Calculated properties

formula  symmetry  case  theory  remark  result
BaPt₂P₃  No. 14  -  PBEsol  -  average distance from Pt to its 4 nearest neighbors 2.332 Å
(101) ScTe₄ surface  No. 124  d_slab = 9.7 Å  HSE06  doubtful: it includes the strain energy of another functional's geometry  E_surf 0.16 J m-2
(111) MgGa₃ surface  No. 221  d_slab = 4.8 Å  r2SCAN+SOC  doubtful: the k-mesh, or the interpolation on it, may be too coarse  D(E) averaged from about 0.2 eV below to about 0.2 eV above EF 0.404 states/eV per atom
CsNaZnS₂  -  film, in (001) orientation,, approximately 8 Å thick, indexed in the unit cell of the ordered structure  HSEsol  -  valence band maximum below the vacuum level 5.02 eV
BiSb₃Se₂Te₄  No. 6  -  HSE06+D3  -  mixing energy relative to Sb₂SeTe₂ and Bi₂SeTe₂ in the R3̄m structure 1.895 meV atom⁻¹
(010) Hf₂Zr₃Rh₃ surface  No. 71  d_slab = 11.7 Å  r2SCAN  -  mean NN distance 2.737 Å; film thickness (nucleus to nucleus) 9.864 Å; shortest interatomic distance d_min 2.667 Å
W₈Sn  No. 139  -  PBEsol  -  formation enthalpy 0.15 eV per atom
Sr2Rh3PtGa4  P-4m2  neutral Pt-on-Ga antisite (site 2 of 3), 30-atom cell, from the pure elements  PET-OMat-S (machine-learned potential)  -  ΔEf 0.69 eV
HfTiMoCo  No. 216  Mo_Hf⁰ defect, 32-atom supercell  r2SCAN  -  average nearest-neighbor outward relaxation at the defect site -0.066 Å; largest displacement of a host atom 0.098 Å
SiSn  Pnnm  (010) surface, 12.7 Å film, hydrogen-capped  mBEEF  doubtful: it includes the strain energy of another functional's geometry  E_surf with the bulk solid and H₂ molecules as reference states 0.229 J m-2
BeZn3O4  Pmn21  Ag substituting for Zn (site 1 of 2), 1 in 12  AK13  -  total magnetization of the cell 1 μ_B; highest spin magnetic moment among all atomic sites 0.304 μ_B
KNaTl₂Br₄  No. 10  Pb_Tl defect (site 1 of 2), 1 out of 8  r2SCAN+rVV10  -  total magnetization of the cell 1 μ_B; highest spin magnetic moment among all atomic sites 0.437 μ_B